Computed values

Formula  Space group  System  measured  Method  Result
Li2CaCrO4  I-42m  -  -  r²SCAN  volume per atom 10.8 Å^3/atom
K2RhN2  P-3m1  -  -  r²SCAN  volume per atom 22.6 Å^3/atom
KCrVO₆  P2₁  -  -  r2SCAN+U  calculated Eg^dir 2.51 eV
K₂ZrWN₄  I4̄  -  -  G₀W₀@r2SCAN, before the exciton  calculated fundamental gap from G0W0 without electron–hole interaction 3.69 eV
Eu2NBr2  P-3m1  -  -  PBE  ρ 5.73 g/cc; E_hull (compound itself excluded from the hull) 103 meV/atom; atomisation energy per atom 3.89 eV atom⁻¹; total DOS at the Fermi energy 1.54 per eV per atom
Li₂HfAs₂  P3̄m1  -  -  HSE06  calculated band-gap energy 0.00 eV
Ra₂FeRuO₆  P6̄m2  -  -  r2SCAN+U  maximum magnetic moment on an individual atom 3.89 μB; net magnetization 0.00 T; energy gain of the FM state over the most stable alternative spin configuration -73 meV per magnetic atom
Na₃TaSe₄  Pmn2₁  -  -  r2SCAN+rVV10  calculated Eg^dir 2.55 eV
TiSnSb  Fddd  -  -  r²SCAN  heat of formation -0.33 eV atom⁻¹
CuZnTi₂O₆  Pc  -  -  the learned potential PET-MAD, at its own relaxed structure and not DFT's  MLIP-relaxed volume 10.20 Å^3/atom; ML-potential energy of formation for structures optimised with the same potential -2.421 eV atom⁻¹; ΔE_MLIP vs. competing phases (all phases MLIP-relaxed) 72 meV/atom
BiXeF9  P1  -  -  r2SCAN+D4  heat of formation -1.38 eV atom⁻¹
Ca₂YGe₂Si₂  P4̄m2  -  -  r²SCAN  ρ 3.97 g/cc; E_hull (compound itself excluded from the hull) 59 meV/atom; atomisation energy per atom 4.27 eV atom⁻¹; total DOS at the Fermi energy 0.44 per eV per atom
La₂ZrS₅  Pbam  -  -  r²SCAN  heat of formation -2.26 eV atom⁻¹
CuAl2-type TiN₂  -  -  -  r²SCAN  net magnetization 0.00 μ_B/atom
CrTiN₂  Pmm2  -  -  PBE  net magnetization 0.00 μ_B/atom
CaUO₄  P4/mbm  spin-unpolarized  CaUO4 (R-3m): density 7.45 g/cm³  r²SCAN  ρ 7.35 g/cc; atomisation energy per atom 6.58 eV atom⁻¹
ScMnCoNi₃  R3m  -  -  r²SCAN  calculated band-gap energy 0.00 eV
MnV3O5  P21/m  -  -  r2SCAN+U  ρ 5.27 g/cc; E_hull (compound itself excluded from the hull) 38 meV/atom
Ta₃W₅B₇  Amm2  -  -  r²SCAN  calculated band-gap energy 0.00 eV
TlBiO₂  P2₁/m  -  -  r2SCAN+rVV10  ρ 9.23 g/cc; atomisation energy per atom 3.75 eV atom⁻¹
RbV₃O₆  P2₁/m  -  -  r2SCAN+U  heat of formation -2.42 eV atom⁻¹
CsPt₂S₃  R3̄m  -  -  r2SCAN+rVV10  net magnetization 0.00 μ_B/atom
MnGeF₆  R3̄  -  -  HSE06  calculated Eg^dir 5.25 eV
LiFeS₂  P1  -  -  r2SCAN+rVV10  volume per atom 19.6 Å^3/atom